At the binary-encounter-Bethe (BEB) theory on Hartree-Fock orbitals with an ωB97M-V threshold level, gaseous Cu(acac)(PF3) (name: (acetylacetonato)(trifluorophosphine)copper) (remark: not checked against measurements; Hartree-Fock's electronic state may differ from DFT's) shows an electron-impact TICS at 70 eV of 19.5 Å², an electron-impact TICS at 100 eV of 20.4 Å², an electron-impact TICS at 200 eV of 18.2 Å², an electron-impact TICS at 500 eV of 11.9 Å² and an electron-impact TICS at 1000 eV of 7.56 Å². According to DFT (r2SCAN), vacancy-assisted Mg migration in Si2 Ti1 [Fddd] (Si sublattice, paired with V_Si, lattice parameters a < b < c, rich limits at the elemental references or the onset of spontaneous vacancy formation, other compounds not considered) (remark: this method missed its lab check; diffusion in real samples may be far faster) has a diffusion activation energy at the equilibrium vacancy concentration under Ti-rich conditions of 2.33 eV and a diffusion activation energy at the equilibrium vacancy concentration under Si-rich conditions of 3.12 eV. According to HSE06-D3(BJ)//r2SCAN+rVV10, the reaction O-H* + Ru(tmm)(CO)3 → O-Ru(CO)3(tmm·H)* (Ru(tmm)(CO)3 = tricarbonyl(trimethylenemethane)ruthenium) at a full inhibitor layer of 3-hexyne (bound by hexyne + H* → C6H11*; 2.7 per nm²) on OH-terminated a-MoO3 (4.1 OH/nm²) as a model for molybdenum native oxide (1.46 nm² surface unit cell) (remark: not checked against measurements; one patch of a glass that a learned potential made) has a ΔEr for forming the adsorbed products from the non-interacting reactants of 0.47 eV. At the ωB97M(2) with measured sublimation enthalpies level, the reaction Ru(Me-amd)2(CO)2(g) + 1/2 SiH(CH3)3(g) → Ru(s) + 1/2 Si(CH3)3(N(C(CH3)(NCH3))(CH3))(g) + 2 CH3NHCHCH2(g) + 2 CO(g) + 1/2 N2(g) (Me-amd: N,N'-dimethylacetamidinate) (remark: the same calculation in ωB97M-V missed its lab check) shows a ΔH_298K for the reaction of 1.80 eV. According to DFT (r2SCAN), C on O's site next to Ta on Hf's site in HfO2 [Pca21] (charge -1, at a 4-fold site of O, C1 symmetry, local vibrational mode: the only one, mainly a stretch of Ta-C) has a KE(defect C)/KE(mode) of 0.87. At the DFT (r2SCAN) level, Ni1 Si2 [Fm-3m] (remark: not checked against measurements) shows a relative Fermi surface area of closed hole-like pockets of 46 % and a contribution of closed electron sheets to the total Fermi surface area of 53 %. At the HSE06 on r2SCAN geometries level, an O atom (bonded to 2 In and 2 Zn; 3.09 Å from the defect) at an O vacancy holding one H (charge -1; as H on metal; the missing O was bonded to 2 In and 2 Zn; nearest metals Zn at 1.5 Å, In at 2.1 Å, In at 2.2 Å, Zn at 2.4 Å and In at 3.4 Å) in amorphous In-Ga-Zn oxide (In:Ga:Zn = 2:1:1) (remark: such values missed their lab check; a learned potential made the glass; it may ionize in a larger cell; metals trap two of the electrons, and in HSE06 such forms are almost never as stable as charge +1) shows a ¹⁷O quadrupolar coupling constant C_Q of -2.31 MHz. At the r2SCAN with semicore states level, a Ga atom (bonded to 4 O at 1.82 to 1.90 Å) in amorphous InGaZnO4 of low density (5.24 g/cm³) (defect-free, quenched sample 6) (remark: such values missed their lab check; a learned potential made the glass) shows a C_Q (e²qQ/h) of ⁷¹Ga of -20.4 MHz. According to LDA on r2SCAN+rVV10 geometries, a free-standing (11-20)-cut membrane of corundum-structured Ga2O3 (R-3c) comprising 2 cationic layers (Miller indices referred to a 5.0 × 5.0 × 13.4 Å cell, clean surface) (remark: not checked against measurements; it may have no barrier to the lower form; only metastable) has a specific surface energy (mean of both faces) of 1.73 J m-2, an energy relative to the bulk β (C2/m) phase of 1036.7 meV per cation and a magnitude of the vacuum potential step across the slab of 0.00 eV. At the HSE06 on r2SCAN+rVV10 geometries level, HfO2 in the polar orthorhombic phase (space group Pca2_1, No. 29) with uncompensated V_O on 1.56% of O sites ((111) film at 0% biaxial strain, Hf32O63 cell, uniform polarization reversal with the polar and spacer layers swapping roles) (remark: not checked against measurements; may be too low, as this method's own top may lie elsewhere; another path to the same state is lower) shows a polarization switching barrier of 63.0 meV per formula unit. According to ωB97X-D3(BJ), gaseous SiEt2Cl (name: chlorodiethylsilicon) has a Hirshfeld charge q(Si) of 0.28 e, a stockholder (Hirshfeld) charge on each ethyl ligand of -0.06 e, a Hirshfeld charge q(Cl) of -0.16 e, a spin population (Hirshfeld) of the silicon atom of 0.72, a Hirshfeld spin population on each ethyl ligand of 0.1 and a spin population (Hirshfeld) of the chlorine atom of 0.09. At the r2SCAN+rVV10//rev-vdW-DF2 level, an overlayer of NH on Al-terminated RuAl(100) (1.07 nm² surface supercell) (remark: not checked against measurements) shows a mean energy of formation per adsorbate from NH3(g) and H2(g) at 0.9 per nm² of -0.13 eV, a mean energy of formation per adsorbate from NH3(g) and H2(g) at 3.7 per nm² of -0.40 eV, a mean energy of formation per adsorbate from NH3(g) and H2(g) at 5.6 per nm² of -0.41 eV, a mean energy of formation per adsorbate from NH3(g) and H2(g) at 7.4 per nm² of -0.38 eV, a mean energy of formation per adsorbate from NH3(g) and H2(g) at 9.3 per nm² of -0.37 eV and a mean energy of formation per adsorbate from NH3(g) and H2(g) at 11.2 per nm² of -0.39 eV. At the r2SCAN+rVV10 level, monoclinic Hf0.5Zr0.5O2, space group P21/c, doped with strontium (3.12% of cation sites) and containing 1.56% compensating oxygen vacancies (polar-phase (001) in-plane lattice, ε∥ = +2%, this phase in its lowest-energy epitaxial orientation, single quasirandom Zr16Hf15SrO63 supercell) (remark: not checked against measurements) shows a mean static dielectric constant at fixed strain of 18.6, a static permittivity normal to the film at fixed strain, with its long axis in the film's plane and its twofold axis in the film's plane of 20.9, an average ion-clamped dielectric constant ε∞ of 4.66, a minimum principal value of the static relative permittivity tensor at fixed strain of 15.7, an intermediate principal low-frequency dielectric constant at constant strain, ionic plus electronic of 19.1 and a maximum principal static dielectric constant, strain-clamped of 20.9. According to transition-state theory on ωB97M-V//PBE0-D3(BJ) with Lindemann falloff, the gas-phase reaction Al(CH3CH(CH2)CH3)2(dmap) → AlH(CH3CH(CH2)CH3)(dmap) + CH3C(CH2)CH3 (dmap: 1-dimethylamino-2-propoxide) (remark: this method missed its lab check on main-group rates) has a log10 of the rate coefficient in s⁻¹ at 300 °C with N2 as bath gas at 100 Pa of -2.9. According to ωB97M-V//ωB97X-D3(BJ), gaseous GaCl(AsH3) (name: (arsine)chlorogallium) has a ground state multiplicity M of 1. According to r2SCAN + spin-orbit coupling, Ru3Al2B2 [Cmmm] (r2SCAN structure, axes c < a < b) has an areal ballistic conductance for transport normal to the (001) plane of 0.573 ×10¹⁵ S/m², an areal ballistic conductance for transport normal to the (100) plane of 0.556 ×10¹⁵ S/m², an areal ballistic conductance for transport normal to the (010) plane of 0.355 ×10¹⁵ S/m², an areal ballistic conductance for transport normal to the (110) plane of 0.549 ×10¹⁵ S/m², an areal ballistic conductance for transport normal to the (101) plane of 0.549 ×10¹⁵ S/m² and an areal ballistic conductance for transport normal to the (011) plane of 0.571 ×10¹⁵ S/m². At the DFT (LDA) level, a 5-layer stack of WSe2 in AbA CaC AbA BaB AcA stacking (site letters run upward through the stack, cations lowercase and anions uppercase) (remark: not checked against measurements) shows an interlayer spacing between layers 1 and 2 from the bottom (nearest atomic planes) of 3.082 Å, an interlayer spacing between layers 2 and 3 from the bottom (nearest atomic planes) of 3.090 Å, an interlayer spacing between layers 3 and 4 from the bottom (nearest atomic planes) of 3.071 Å and an interlayer spacing between layers 4 and 5 from the bottom (nearest atomic planes) of 3.082 Å. According to r2SCAN+rVV10, a freestanding (110)-oriented cubic fluorite CeO2 (Fm-3m) film 3 cation layers thick (pristine surface) (remark: not checked against measurements; the k-mesh can miss a band edge) has an ionisation energy I (mean of top and bottom faces) of 4.77 eV, an electron affinity referenced to the mean vacuum level of the two surfaces of 3.18 eV and a calculated band gap Eg (counting any surface states) of 1.59 eV. At the r2SCAN on HSE06 geometries level, an O interstitial defect (O_{i}) in wurtzite AlN (charge -1, spin 1/2, about Cs symmetry, nucleus: N with 4 Al at 1.77 to 2.05 Å and 1 O at 2.03 Å, with the most spin) (remark: this charge is never the stable one) shows a ¹⁴N nuclear quadrupole coupling constant of 3.74 MHz and a net unpaired spin inside the atomic Voronoi polyhedron of 0.577 electrons. At the r2SCAN-D4/SMD//B3LYP-D4 with no outer waters and a literature proton hydration energy level, the aqueous equilibrium [MnF3(H2O)3]⁻ ⇌ [MnF3(OH)]²⁻ + 2 H2O + H⁺ (remark: the same calculation in ωB97M-V/SMD missed its lab check; the method's mean absolute error on like measurements is 4.0 log units) shows an ionisation constant pKa at 25 °C of 12.5. At the DFT (r2SCAN) level, Co1 Si1 [P213] shows a frozen-ion bulk modulus K (uniform strain) of 252 GPa. At the rev-vdW-DF2 level, a layer of surface-bound C atoms on (021)-oriented ZrSi2 with silicon termination (unit cell with c < a < b) (0.92 nm² surface supercell) (remark: not checked against measurements; the surface itself rearranges) shows a mean energy of formation per adsorbate from CH4(g) and H2(g) at 8.7 per nm² of 1.92 eV, a mean energy of formation per adsorbate from CH4(g) and H2(g) at 10.9 per nm² of 1.96 eV and a mean energy of formation per adsorbate from CH4(g) and H2(g) at 12.0 per nm² of 2.12 eV. According to PBE0-D3(BJ)//ωB97X-D3(BJ), the gas-phase dissociative ionization e⁻ + C6H5F → Ph + F⁺ + 2 e⁻ (parent molecule: fluorobenzene) has a thermochemical threshold at 0 K of 22.80 eV. According to PW6B95-D3(BJ)//ωB97X-D3(BJ), the gas-phase addition Nb((CH3)3CN)(N(CH3)2)3 + HCl → Nb((CH3)3CNH)(N(CH3)2)3Cl (remark: not checked against measurements) has a reaction enthalpy ΔHr (298 K) of -122.1 kJ/mol.